Simulation summary

[G0W0@ωB97X-D3(BJ)//ωB97X-D3(BJ)] gaseous Fe(C4H6)(CO)2, name: (butadiene)dicarbonyliron (remark: not checked against measurements; a ground state's spin is unsure): binding energy of occupied level 19 (counted from the highest, with levels of like energy grouped) = 15.8 eV, binding energy of occupied level 20 (counted from the highest, with levels of like energy grouped) = 15.9 eV, binding energy of occupied level 21 (counted from the highest, with levels of like energy grouped) = 16.9 eV, binding energy of occupied level 22 (counted from the highest, with levels of like energy grouped) = 17.8 eV, binding energy of occupied level 23 (counted from the highest, with levels of like energy grouped) = 19.0 eV, binding energy of occupied level 24 (counted from the highest, with levels of like energy grouped) = 20.5 eV
[HSE] zinc-blende SiGe, S-on-Si substitution (S_{Si}), an ordered alloy, charge +1, spin 1/2, about Td symmetry: net spin on all the Ge atoms = 0.69 electrons, net spin on all the S atoms = 0.04 electrons, net spin on all the Si atoms = 0.26 electrons